DFT results

Compound  System  Theory  Remark  ¹¹⁵In NMR quadrupolar coupling parameter C_Q [MHz]
a-InGaZnO$_4$ (cooling rate 3 K/ps)  In atom (bonded to 6 O; 2.50 Å from the defect) at interstitial H (charge -1; as H on metal; nearest metals Zn at 1.6 Å, Zn at 1.9 Å, In at 2.5 Å, Zn at 2.7 Å and In at 2.8 Å)  LAK on r2SCAN geometries  such values missed their lab check, which had only other elements; a learned potential made the glass; usually not the lowest form at this charge; includes a lasting rearrangement of the glass  217